First-principles data

Within v2-sregTM, Co3AgAu3 (I4mm) is found to have a magnetic moment per atom of 0.8 μB/atom.
Within r²SCAN, BaRuF$_6$ (R$\bar{3}$m, rhombohedral) is found to have a magnetic moment per atom of 0.2 μB/atom.
SrCuMnGe$_2$ (F222, orthorhombic) (I$\bar{4}$m2 ordering) was studied in HSE, where its magnetic moment per atom equals 0.8 μB/atom.
CaFeOTe (P2$_1$/m, monoclinic) (biaxially strained by +1% in the (001) plane) was studied in B3PW91, where its magnetic moment per atom equals 0.0 μB/atom.
Within GGA-PBEsol, Mn6RuPd (Pm-3) (remark: not the ground state) is found to have a magnetic moment per atom of 0.7 μB/atom.
Within r²SCAN, Co$_3$Si$_2$ (P4/mmm, tetragonal) (lattice fixed to that of Co$_3$Al$_2$) is found to have a magnetic moment per atom of 0.7 μB/atom.
Within LDA, Co4NiCu (P-6) is found to have a magnetic moment per atom of 1.1 μB/atom.
Within r²SCAN, PuIr$_3$B$_2$ (P6/mmm, hexagonal) ((0001) in-plane biaxial strain of +2.4%, no out-of-plane cell relaxation) is found to have a magnetic moment per atom of 0.9 μB/atom.
Ni$_2$Pd (P2/m, monoclinic) was studied in r²SCAN, where its magnetic moment per atom equals 0.6 μB/atom.
Within MS2, Cr5Ir (P4/mmm) (-3% biaxial strain in the (100) plane) (remark: doubtful: the run may have ended in a false, metastable or unconverged electronic or spin state) is found to have a magnetic moment per atom of 0.5 μB/atom.
Within LDA+U+SOC, Mn$_3$WO$_6$ (R$\bar{3}$, rhombohedral) (-1.5% strain along [11$\bar{2}$0], no Poisson relaxation) (remark: not the ground state) is found to have a magnetic moment per atom of 1.5 μB/atom.
Within r²SCAN, Ta$_2$VO$_6$ (P4$_2$/mnm, tetragonal) (biaxially strained by +3% in the (001) plane) (remark: not the ground state) is found to have a magnetic moment per atom of 0.3 μB/atom.
Zn$_2$Fe$_3$Ge (R$\bar{3}$m, rhombohedral) (spin-parallel state) was studied in GGA-PBEsol, where its magnetic moment per atom equals 1.0 μB/atom.
Within WC, Co$_2$Ru$_2$GeSi (P4mm, tetragonal) is found to have a magnetic moment per atom of 0.4 μB/atom.
Within GGA-PBEsol, MnNbZn$_4$ (F$\bar{4}$3m, cubic) (lattice fixed to that of TiNbZn$_4$) is found to have a magnetic moment per atom of 0.1 μB/atom.
YFe$_2$ (Fd$\bar{3}$m, cubic) was studied in HISS, where its magnetic moment per atom equals 1.2 μB/atom. Measurements on YFe2 (Fd-3m) find a saturation moment per atom of 0.97 μB.